Calculated properties

transition state of the gas-phase ligand metathesis of SiH$_{3}$N(CH$_{3}$)$_{2}$ with TiCl$_{4}$ yielding SiH$_{2}$ClN(CH$_{3}$)$_{2}$ and TiHCl$_{3}$, reaction path with 2S+1 = 1
functional: ωB97X-D3(BJ)
distance between the Ti and H atoms of the bond being made: 1.84 angstrom
Ti–H Mayer bond order (forming bond): 0.41

bilayer of GaSe-type GaInS2 (S-In-Ga-S from the bottom) on GaSe-type GaInS2 (S-Ga-In-S from the bottom) in AbbA BaaB stacking, anion positions in capital letters, lowest atomic plane first
functional: DFT-LDA
remark: not checked against measurements
E$_{v}$ vs. top-surface vacuum level: -5.995 eV
CBM energy referenced to the top-surface vacuum level: -4.426 eV

near-interfacial P_Si defect with H incorporated in HfSiO$_{4}$-on-Si(001), interface 1 (HfSiO$_{4}$ on the upper Si(001) face), 3.2 Å into the Si
functional: HSE06 hybrid DFT
remark: one site in one model; its depth differs with its charge
net spin moment of the cell at charge +1: 1 μB
largest Hirshfeld-projected spin on any one atom, an Si atom, charge state +1: 0.07 μB

reaction Ti(N(CH3)2)3(Cp)* → Ti(N(CH3)2)3* + (Cp)* on Si-terminated C54-TiSi2(111) precovered with 8.8 Cl per nm², lateral cell area: 1.82 nm²
functional: harmonic transition-state theory on rev-vdW-DF2
remark: this method missed its lab check on clean surfaces' barriers; the surface itself rearranges; the layer rearranges into a lower form than its reference; an adsorbed state may be short-lived; counts from the reactant's rearranged layer; may include a further rebuilding of the surface; a lower path may have been missed; may be too fast, as any rise to the separated fragments isn't counted
decadic logarithm of the forward rate coefficient in s⁻¹ at 200 °C: -4.6
decadic logarithm of the forward rate coefficient in s⁻¹ at 300 °C: -1.4
decadic logarithm of the forward rate coefficient in s⁻¹ at 400 °C: 0.8

N_O defect near the interface between amorphous Al$_{2}$O$_{3}$ and the amorphous InGaZnO$_{4}$ beneath it, site in the amorphous InGaZnO$_{4}$ film, 0.6 Å off interface 2, bonds to 1 aluminum, 1 gallium and 1 indium
functional: HSE06 hybrid DFT
remark: one site in one model; a metastable level; the glass itself may hold the carrier; includes a wider rearrangement of the stack; not converged with the cell's size; an unsure charge correction; its depth differs with its charge; this method missed its lab check; includes rebonding
mass-weighted displacement ΔQ between charge states +4 and +3: 26.1 amu^½ Å

Si-I, Au$_{Si}$–Ga$_{Si}$ pair, charge 0, spin 1, about C3v symmetry, nucleus: Si with 4 Si at 2.35 to 2.36 Å, 5.94 Å from the atom with the most spin, mean of 6 alike
functional: PBEsol on HSE06 geometries
remark: the ground state is unsure
site spin magnetisation (Voronoi-cell integration): 0.031 electrons

N vacancy close to the GaN(0001)/HfO$_{2}$ interface, d = 1.5 Å into GaN, interface 1: Ga-polar GaN(0001)/HfO$_{2}$
functional: HISS
remark: one site in one model; one charge is only metastable; the same calculation in HSE06 missed its lab check
E(-1/-2) − E$_{V}$, with E$_{V}$ of GaN: 4.35 eV
E(-1/-3) − E$_{V}$, with E$_{V}$ of GaN: 4.36 eV
E(-2/-3) − E$_{V}$, with E$_{V}$ of GaN: 4.38 eV

clean AlN(10$\bar{1}$0) surface, ordered monolayer of the carboxylic acid C12H22O2 (R-COOH → RCOO* + H*, R = undec-10-enyl, H* on a surface anion), grafting density 4.32 molecules/nm², 2 per simulation cell
functional: r2SCAN+rVV10 on rev-vdW-DF2 geometries
remark: not checked against measurements
reaction energy per molecule relative to the uncoated surface and gas-phase molecules (negative = favorable): -4.97 eV

amorphous 2:1:3 indium-gallium-zinc oxide, O atom (bonded to 2 In and 2 Zn; 3.34 Å from the defect) at an O vacancy holding two H (charge +2; as one H on metal and a hydroxyl; the missing O was bonded to 4 In; nearest metals In at 2.2 Å, In at 2.2 Å, In at 2.5 Å, Zn at 3.0 Å and In at 3.1 Å)
functional: r2SCAN meta-GGA
remark: not checked against measurements; a learned potential made the glass; includes a lasting rearrangement of the glass; without the cell's charged background, about 0.2 eV higher per unit of positive charge; with the core hole its sign may differ
ΔE$_{B}$(O 1s, initial state) with respect to the pristine-film O average: -0.05 eV
initial-state O 1s core-level shift (CLS) from the same atom's binding energy in the pristine structure: 0.04 eV

Si-Si bond-breaking attack of HF$_{2}$⁻(aq) on the SiH(SiH$_{3}$)$_{2}$-SiH$_{3}$ cluster model of silicon, microsolvated by 2 extra waters, 1 mol/L etchant, associative route
functional: ωB97M-V/SMD//B3LYP-D4
remark: this method missed its lab check
Δ‡G at 25 °C (greatest increase from the reactants or any preceding local minimum): 103.1 kJ mol⁻¹
log10 of the per-bond transition state theory rate in s⁻¹ at 25 °C in 1 M etchant: -5.3
log k$_{2}$ (Eyring, per bond, k$_{2}$ in M⁻¹ s⁻¹, 25 °C, infinite dilution): -5.3

vapor-phase conversion of HfF$_{4}$ and SiH$_{2}$I$_{2}$ into HfF$_{3}$I and SiH$_{2}$FI by exchange of ligands
functional: PW6B95-D3(BJ)//ωB97X-D3(BJ)
remark: not checked against measurements
ΔH of reaction at 298 K: -15.4 kJ mol⁻¹

a single Na adatom on Pt(100)
functional: r2SCAN+rVV10
remark: this method missed its lab check on barriers
minimum activation energy for surface diffusion by hopping: 0.173 eV

fluorinated rutile SnO$_{2}$(110) (9.3 F/nm²), reaction Sn* + 4 F* + 2 PEt3(g) → Sn vacancy + SnF4(PEt3)2(g) at a top Sn atom (originally bonded to 5 O and 1 F), A = 1.29 nm² per surface cell
functional: ωB97M-V//r2SCAN+rVV10
remark: not checked against measurements; sensitive to the slab's thickness
ΔE$_{overall}$ per atom removed: 3.21 eV

amorphous ternary oxide containing gallium and zinc in a mole ratio of 1 to 2, Ga atom (bonded to 4 O; 3.26 Å from the defect) at interstitial H (charge -1; as H on metal; nearest metals Zn at 1.6 Å, Zn at 1.7 Å, Zn at 2.9 Å, Zn at 3.1 Å and Ga at 3.2 Å)
functional: LAK on r2SCAN geometries
remark: such values missed their lab check; a learned potential made the glass; usually not the lowest form at this charge
gallium-71 quadrupolar coupling C_Q: -17.7 MHz

Al(C$_{2}$H$_{5}$)$_{3}$* → Al(C$_{2}$H$_{5}$)$_{2}$* + C$_{2}$H$_{5}$* on Br-precovered, Al-terminated Al$_{3}$Ta(110) (5.7 Br/nm²), lateral cell area: 1.4 nm²
functional: harmonic transition-state theory on optB88-vdW//rev-vdW-DF2
remark: the same calculation in rev-vdW-DF2 missed its lab check on clean surfaces' barriers; an adsorbed state may be short-lived; the barrier may be far too high, as the path may not begin at the reactant's lowest pose; the layer rearranges into a higher form than its reference, and a lower one may exist; only an estimate, as no saddle converged; may be too fast, as any rise to the separated fragments isn't counted
decadic logarithm of the forward rate coefficient in s⁻¹ at 200 °C: 9.2
decadic logarithm of the forward rate coefficient in s⁻¹ at 300 °C: 10.0
decadic logarithm of the forward rate coefficient in s⁻¹ at 400 °C: 10.5

the gas-phase ligand exchange TiH2I2 + AlH3 → TiH3I + AlH2I
functional: ωB97X-D3(BJ)
change in entropy from reactants to products at 298 K and 1 bar: 11.4 J/(mol K)
ΣZPE(products) − ΣZPE(reactants): 0.1 kJ mol⁻¹

amorphous SiO_x network with stoichiometry x = 1.5 (represented by Si$_{44}$O$_{66}$), reaction Si-Si + HCl → Si-Cl + H-Si of one molecule with one Si-Si bond, attack on Si bonded to 3 O and 1 Si at one representative 2.33 Å bond, displacing Si bonded to 1 O and 3 Si at 104°, 108° and 114° to the breaking bond
functional: transition-state theory on r2SCAN+rVV10
remark: not checked against measurements; the glass is a bond-switching model; other bonds change too; may be several orders of magnitude too high; no tunnelling or back reaction
base-10 logarithm of the unimolecular rate constant in s⁻¹ for reaction of the pre-reactive complex at 25 °C: -17.5
log₁₀ k$_{eff}$ (effective rate per bond in s⁻¹, equilibrium with 1 bar gas, 25 °C): -20.9

splitting of adsorbed SiBr$_{4}$ into adsorbed SiBr$_{3}$ and one bromine adatom on Si-terminated Mo$_{3}$Si(110) with silicon predeposited at an areal density of 11.8 atoms/nm², lateral cell area: 1.35 nm²
functional: harmonic transition-state theory on RPBE//rev-vdW-DF2
remark: the saddle is mainly another motion than the bond's breaking; the reactant is unbound in this method, so this means little
decadic logarithm of the forward rate coefficient in s⁻¹ at 200 °C: 7.6
decadic logarithm of the forward rate coefficient in s⁻¹ at 300 °C: 8.5
decadic logarithm of the forward rate coefficient in s⁻¹ at 400 °C: 9.1

beta-Ga$_{2}$O$_{3}$ (C2/m), Mg$_{Ga}$–Si$_{Ga}$ pair, 0 charge state, on two gallium sites, the first with 6 oxygen neighbors at 1.94–2.07 Å, the second with 4 at 1.84–1.87 Å
functional: r2SCAN meta-GGA
remark: such values missed their lab check, which had only other elements
initial-state Ga 2p core-level binding-energy shift relative to the perfect crystal (single atom 2.7 Å from the defect center, lower value of the 2 inequivalent sites at that distance): -0.03 eV
initial-state Ga 2p core-level binding energy shift relative to the pristine crystal for an atom 2.7 Å from the defect center (higher value of 2 inequivalent site types at that distance): 0.18 eV
Ga 2p binding energy shift relative to defect-free bulk in the initial-state approximation (single atom 4.0 Å from the defect centre): 0.29 eV
Ga 2p binding energy shift relative to defect-free bulk in the initial-state approximation (single atom 4.1 Å from the defect centre): -0.26 eV
Ga 2p binding energy shift relative to defect-free bulk in the initial-state approximation (single atom 4.6 Å from the defect centre): -0.21 eV

pristine molybdenum (110) substrate, C atom (bonded to 2 H, and to 3 Mo of the surface) of intact adsorbed CH2, adsorbed at an areal density of 0.89/nm²
functional: r2SCAN+rVV10
shortest C–H bond length: 1.10 angstrom
longest C–H bond: 1.15 angstrom
shortest C(adsorbate)–Mo(surface) bond length: 2.16 angstrom
largest C(adsorbate)–Mo(surface) bond distance: 2.38 angstrom
height along the surface normal, measured from the adsorbate-free slab's topmost heavy atom: 1.5 angstrom

hydroxylated bixbyite Y2O3(111), with 3.1 bridging OH per nm², etch step *Y + *OH + HF(g) + H2O(g) → *Y-F + H2O(g) + H2O(g) (HF turning OH into H2O, with H2O as the proton's relay), A = 1.94 nm² per surface cell
functional: HSE06-D3(BJ)//r2SCAN+rVV10
remark: not checked against measurements; a lower path may exist
barrier height measured from the adsorbed state: 0.51 eV
transition state energy with respect to the separated reactants: -1.02 eV
energy barrier of the back reaction from the adsorbed products: 1.44 eV

amorphous 1:4:1 indium-gallium-zinc oxide, Zn atom (bonded to 3 O; to 4 O without the defect; 1.80 Å from the defect) at an O vacancy (charge 0; the missing O was bonded to 1 In, 2 Ga and 1 Zn; nearest metals Ga at 1.5 Å, Zn at 1.8 Å, In at 2.3 Å, Ga at 2.8 Å and Zn at 3.1 Å)
functional: HSE06 on r2SCAN geometries
remark: such values missed their lab check; a learned potential made the glass
⁶⁷Zn NQCC (C_Q): -11.4 MHz

amorphous In-Zn oxide (In:Zn = 2:1), O atom (bonded to 3 In and 1 Zn at 2.00 to 2.21 Å), defect-free, quenched sample 6
functional: r2SCAN meta-GGA
remark: such values missed their lab check; a learned potential made the glass
electric quadrupole coupling constant C_Q of the O-17 nucleus: 3.17 MHz
EFG tensor asymmetry: 0.43

amorphous 2:3:1 indium-gallium-zinc oxide, Ga atom (bonded to 4 O at 1.80 to 1.90 Å), defect-free quenched configuration #8
functional: HSE06 on r2SCAN geometries
remark: such values missed their lab check; a learned potential made the glass; the sign means little, as η is near 1
gallium-71 quadrupolar coupling C_Q: 14.4 MHz

InGaZnO$_{4}$ in the amorphous state, Ga atom (with a share of the trapped electrons; neighbours O at 1.85, 1.87 and 1.91 Å; nearest metal In at 2.68 Å; 3.06 Å from the defect) at an O vacancy holding one H (charge -1; as H on metal; the missing O was bonded to 1 In, 2 Ga and 1 Zn; nearest metals Zn at 1.9 Å, Ga at 1.9 Å, In at 2.5 Å, Ga at 2.9 Å and Ga at 3.1 Å)
functional: LAK ΔSCF on r2SCAN geometries
remark: not checked against measurements; a learned potential made the glass; it may ionize in a larger cell; metals trap two of the electrons, and in HSE06 such forms are almost never as stable as charge +1; includes a lasting rearrangement of the glass; without the cell's charged background, about 0.2 eV higher per unit of positive charge
Ga 2p core-level shift (CLS) from the mean Ga binding energy in the pristine film: -0.86 eV

Ag substituting for Co at the coincidence interface of Si-terminated CoSi2(111) with β-Si3N4(0001), one solute atom per 0.49 nm², matched at 4:1 surface cells, rotated by 0°, Si3N4 strained by -1.2% and -1.2%
functional: DFT (PBEsol)
remark: the same calculation in r2SCAN missed its lab check; an idealized interface, with no sites tried inside the Si3N4; depends on the coverage, as the cell is narrow; the fracture surfaces are metastable
ΔW$_{sep}$ per solute atom (Rice-Wang), solute on the CoSi$_{2}$ fracture surface, negative for embrittlement: -0.52 eV

N vacancy close to the GaN(0001)/Al$_{2}$O$_{3}$ interface, d = 0.9 Å into GaN, interface 2: N-polar GaN(000$\bar{1}$)/Al$_{2}$O$_{3}$
functional: r2SCAN meta-GGA
remark: one site in one model; one charge is only metastable; the same calculation in HSE06 missed its lab check
E(+1/0) − E$_{V}$, with E$_{V}$ of GaN: 2.75 eV
E(0/-1) − E$_{V}$, with E$_{V}$ of GaN: 3.21 eV

β-Si3N4(0001) with 6.0 NH2 and 6.0 NH per nm², band of the rock of CH3 bonded to Si (mixed with the Si-N stretch of NH2 bonded to Si; the highest in wavenumber of 3 such; 3 modes per cell) at the reacting site after the step N-H* + SiMe3Cl → N-SiMe3* + HCl, 1.5 nm² cell
functional: rev-vdW-DF2
remark: such values missed their lab check in r2SCAN+rVV10; the product may have lower forms
intensity-weighted band center in the harmonic approximation: 840 cm-1

amorphous HfO$_{2}$ with 6.7 OH groups/nm², F atom (bonded to C, and to Hf of the surface) of intact adsorbed CH2F2, adsorbed at an areal density of 0.84/nm²
functional: PBEsol ΔSCF on r2SCAN+rVV10 geometries
remark: its lab check passed, but had no case like this; one small patch, and a learned potential made the glass
binding energy E$_{b}$ of the fluorine 1s level with respect to the vacuum level of the surface without adsorbates (calibrated to one measured line): 692.59 eV

wurtzite GaN (P6$_{3}$mc), W$_{Ga}$, charge state +1, 2 unpaired electrons, free-carrier scattering neglected, defect concentration 1 × 10²⁰ cm⁻³, directionally averaged
functional: PBEsol (partly with r2SCAN force constants) + T-matrix and Boltzmann transport
remark: the same calculation in r2SCAN missed its lab check on dopants that give free carriers; the defect's scattering is probably a little low; leaves out scattering by the defect's spin or reorientation; from a small supercell, whose images affect the defect strongly
phonon heat conductivity at a temperature of 200 K: 118 W m-1 K-1
phonon heat conductivity at a temperature of 400 K: 71.6 W m-1 K-1
phonon heat conductivity at a temperature of 600 K: 53.2 W m-1 K-1

gas-phase reaction CrCp2 + H2O → CrCp(OH) + CpH
functional: CCSD(T)//PBE0-D3(BJ)
remark: not checked against measurements; a ground state's spin is unsure; the program warned about an electronic state; the products need a change of spin; the barrier from the reactants' complex may be much higher
apparent enthalpy barrier of the single step at 298 K, relative to infinitely separated reactants: 148.8 kJ mol⁻¹

clean TiN(100), N atom (in C4H10N; bonded to H and C, and to Ti of the surface) of the adsorbed product of the step SiH2(NHtBu)2 → SiH2(NHtBu)* + NHtBu*, adsorbed at an areal density of 0.86/nm²
functional: RPBE ΔSCF on r2SCAN+rVV10 geometries
remark: not checked against measurements; the program warned about the relaxation's electronic state; the product may have lower forms; the hole is probably overscreened in this small cell
core-level N 1s binding-energy shift (relative to N bonded to H, C and Si in gaseous SiH2(NHtBu)2, after adding the adsorbate-free surface's work function): -3.22 eV